With r2SCAN+rVV10, we obtain for CO adsorbed on Ru(0001), with a full layer of H in fcc hollows (coverage 0.99 per nm², intact) a minimum C-Ru distance between adsorbate C and surface Ru of 1.84 angstrom and a largest-magnitude change in C-O bond length on adsorption (signed) of 0.021 angstrom.